Within AM05, a neutral F vacancy (site 1 of 2) in LiH2AsOF6 (Imma) (44-atom cell) is found to have a net spin magnetization integrated over the cell of 1 Bohr magnetons.